{"compound": "anatase TiO2 with 2 Dy for Ti and 1 O vacancy in 12 formula units", "system": "lowest arrangement found, stress-free, space group P1, the ideal anatase cell's axes a ≤ b", "method": "r2SCAN+rVV10", "remark": "not checked against measurements; the anatase cell is partly reconstructed", "lattice constant a [Å]": 3.591, "lattice parameter b [Å]": 3.620, "cell parameter along the c axis [Å]": 10.755, "formula-unit volume [Å3]": 33.98, "max(abs(α − 90°), abs(β − 90°), abs(γ − 90°)) [deg]": 12.9}
{"compound": "interstitial O at the Σ7 (321)[-111] symmetric tilt grain boundary in CsCl-type RuAl", "system": "one impurity atom per 1.00 nm²", "method": "RPBE", "remark": "not checked against measurements", "minimum segregation energy over all sites, referenced to an interstitial site in bulk RuAl (negative = attractive) [eV]": -1.04}
{"compound": "e + SbH₂(C2H3) → SbH₂⁻ + C₂H₃ (dissociative attachment, gas phase)", "method": "PBE0-D3(BJ)//ωB97X-D3(BJ)", "remark": "not checked against measurements", "thermodynamic threshold energy at 0 K [eV]": 1.38}
{"compound": "amorphous indium gallium zinc oxide with an atomic ratio of In:Ga:Zn = 2:1:1", "system": "H atom (neighbours Ga at 1.61 Å (which has 3 O), Zn at 1.85 Å (3 O); nearest O at 2.78 and 2.86 Å) at an O vacancy holding one H (charge +1; as H on metal; the missing O was bonded to 1 Ga and 2 Zn; nearest metals Ga at 1.9 Å, Zn at 2.0 Å, Zn at 2.8 Å, Zn at 3.0 Å and Zn at 3.3 Å)", "method": "LAK on r2SCAN geometries", "remark": "such values missed their lab check, which had only other elements; a learned potential made the glass", "²H QCC (C_Q) [MHz]": 0.076, "asymmetry ηQ of the quadrupole coupling tensor": 0.23}
{"compound": "amorphous Ta2O5 with 4.7 OH per nm²", "system": "reaction Ru(tmm)(CO)3 → Ru(tmm)(CO)2* + CO (Ru(tmm)(CO)3 = tricarbonyl(trimethylenemethane)ruthenium) at a full inhibitor layer of trimethoxy(propyl)silane (bound by Si(nPr)(OMe)3 + H* → SiC5H13O2* + CH4O; 1.6 per nm²), 1.27 nm² cell", "method": "r2SCAN+rVV10", "remark": "not checked against measurements; one patch of a glass that a learned potential made; the slab has a lower form", "energy of the adsorbed products relative to the separated reactants [eV]": 0.47, "overall energy change of reaction from isolated reactants to isolated products [eV]": 0.80}
{"compound": "Cl-terminated Ge(001)-(2×1) except at the reaction site", "system": "reaction B2H6(g) → BH3* + BH3(g) (dissociative adsorption) at the two atoms of one dimer (bare Ge and bare Ge), 2.56 nm² surface cell", "method": "r2SCAN+rVV10", "remark": "this method missed its lab check on barriers; the products lie above the transition state; the saddle covers only part of the step", "activation energy with respect to the adsorbed reactant [eV]": 0.78, "TS energy vs. separated reactants [eV]": 0.23, "max(Ej − Ei) over all states i and later states j of the reaction path, including the desorbed state [eV]": 1.21}
{"compound": "amorphous indium gallium zinc oxide with an atomic ratio of In:Ga:Zn = 4:2:3", "system": "O atom (bonded to 2 In, 1 Ga and 1 Zn; 2.85 Å from the defect) at interstitial H (charge -1; as a hydroxyl; nearest metals Zn at 2.4 Å, In at 2.6 Å, In at 2.6 Å, In at 3.0 Å and In at 3.0 Å)", "method": "LAK on r2SCAN geometries", "remark": "such values missed their lab check; a learned potential made the glass; it may ionize in a larger cell; metals trap two of the electrons, and in HSE06 such forms are almost never as stable as charge +1; includes a lasting rearrangement of the glass; the sign means little, as η is near 1", "C_Q(¹⁷O) [MHz]": -3.15}
{"compound": "platinum tribromide", "space_group": "R3̄", "method": "r2SCAN+rVV10//rev-vdW-DF2", "remark": "not checked against measurements", "formation energy per atom (from solid Pt and Br₂ gas) [eV atom⁻¹]": -0.56}
{"compound": "a-InGaZnO₄ model prepared by cooling at 270 K/ps", "system": "O atom (bonded to 1 In, 1 Ga and 1 Zn; 4.00 Å from the defect) at an O vacancy (charge +2; the missing O was bonded to 1 In and 2 Zn; nearest metals Zn at 1.9 Å, Zn at 2.3 Å, In at 2.4 Å, Zn at 3.3 Å and In at 3.3 Å)", "method": "HSE06 on r2SCAN geometries", "remark": "such values missed their lab check; a learned potential made the glass", "C_Q(¹⁷O) [MHz]": 6.56}
{"compound": "SiMe2Cl2 adsorbed on bare α-Al2O3(0001)", "system": "coverage 0.73 per nm², intact", "method": "ωB97M-V//r2SCAN+rVV10", "remark": "not checked against measurements; at best metastable, as a reacted form is lower in r2SCAN+rVV10", "adsorbate binding energy Eb (more negative = stronger binding) [eV]": -1.10}
{"compound": "Nb solute at the Σ19 (116)/[11̄0] symmetrical tilt grain boundary of bcc Mo", "system": "solute swapped for a Mo atom 2.6 Å from the plane of the boundary, one per 0.61 nm² of boundary area", "method": "r2SCAN meta-GGA", "remark": "this method missed its lab check", "ΔE_seg (bulk Mo substitutional reference, negative = exothermic segregation) [eV]": 0.10}
{"compound": "a-In-Zn-O (In:Zn = 1:5) containing an H_i defect", "system": "charge +1, hydroxyl O bonded to Zn at 1.99 and 2.07 Å and In at 2.17 Å, next O at 1.56 Å from H", "method": "r2SCAN meta-GGA", "remark": "a learned potential made the glass; this method's wavenumbers just missed their lab check", "harmonic wavenumber of the O–H stretching mode [cm^-1]": 2608, "d_O-H [Å]": 1.022, "net Bader charge of H [e]": 0.63}
{"compound": "aqueous reaction H2O + Si(OH)3(OSi(OH)(OSi(OH)3)2) → Si(OH)4 + Si(OH)3(OSi(OH)2(OSi(OH)3))", "system": "in pure water, 1 M undissociated molecules, continuum solvation only", "method": "r2SCAN-D4/SMD//B3LYP-D4", "remark": "checked against only a few measurements", "reaction free energy at 25 °C [kJ mol⁻¹]": 18.1}
{"compound": "H-terminated Si(100)-(2×1), one H per dimer atom", "system": "etch step (*Ge)(*Si)(*SiH)SiF + HF(g) → (*Si)(*SiH)SiF2 + *GeH (HF breaking the Si-Ge back bond; Ge in place of one of the site's Si neighbours), 1.18 nm² surface cell", "method": "RPBE//r2SCAN+rVV10", "remark": "not checked against measurements", "binding energy of the reactant on the surface before reaction (negative if bound) [eV]": -0.07, "E(product) − E(separated reactants) [eV]": -0.19}
{"compound": "BCl₂BCl + Cl⁻ channel of DEA to gaseous B₂Cl₄", "system": "parent molecule: diboron tetrachloride", "method": "r2SCAN-D4//ωB97X-D3(BJ)", "remark": "not checked against measurements", "thermodynamic threshold energy at 0 K [eV]": 1.02}
{"compound": "gas-phase reaction Hf(OH)₂⁻ → Hf(OH) + OH⁻", "method": "ωB97M-V//ωB97X-D3(BJ)", "remark": "not checked against measurements", "D(0 K) [eV]": 4.01}